Calculations on CuAlSeS (I212121) with r2SCAN+rVV10 yield a phononic thermal conductivity κph parallel to the crystallographic a axis at 300 K from the BTE at the r2SCAN level of 5.64 W/(m K), a phonon thermal conductivity along b at 300 K from r²SCAN Boltzmann transport calculations of 6.03 W/(m K), a lattice thermal conductivity κL in the c direction at 300 K from the phonon BTE with the r2SCAN functional of 5.82 W/(m K), a phonon mean free path at which the normalized cumulative κL reaches 0.5 (BTE with r2SCAN, T = 300 K) of 172.9 nm, a κL (avg., isotopically pure, 300 K, r2SCAN-BTE) of 5.87 W/(m K) and a Γ_4ph/Γ_total of heat-carrying phonons at 300 K (r2SCAN, BTE) of 13.9 %.

With r²SCAN, we obtain for CuGa2AsS2 (I-4m2) a phononic thermal conductivity κph parallel to the crystallographic a axis at 300 K from the BTE at the r2SCAN level of 11.47 W/(m K), a phonon thermal conductivity along b at 300 K from r²SCAN Boltzmann transport calculations of 11.47 W/(m K), a lattice thermal conductivity κL in the c direction at 300 K from the phonon BTE with the r2SCAN functional of 7.45 W/(m K), a phonon mean free path at which the normalized cumulative κL reaches 0.5 (BTE with r2SCAN, T = 300 K) of 147.9 nm, a κL (avg., isotopically pure, 300 K, r2SCAN-BTE) of 10.20 W/(m K) and a Γ_4ph/Γ_total of heat-carrying phonons at 300 K (r2SCAN, BTE) of 12.6 %.